First-principles data

[r²SCAN+rVV10] AlLa3Br3 (Pm-3m): net spin moment = 0.00 μ_B/atom
[r2SCAN] PbCu2Ir2Ni3 (P4/nmm): ΔH_f = 0.10 eV/atom
[r2SCAN] ThCr2Si2-type Co2SrSi2: volume per atom = 16.5 Å³ per atom
[r2SCAN] Ti6V4Fe3Ir3Bi2 (I-4m2), (001) surface: r2SCAN molecular adsorption energy of H2 = -0.24 eV